With B3LYP-D4/C-PCM with no outer waters, we obtain for the aqueous [NiF2(H2O)4]⁺ ion (six-coordinate octahedral, total spin 1/2) an internuclear distance of the Ni–F bond of 1.784 angstrom, a shortest Ni–O(aqua) bond length of 2.016 angstrom and a max. nickel–water bond length r(Ni–Ow) of 2.024 angstrom.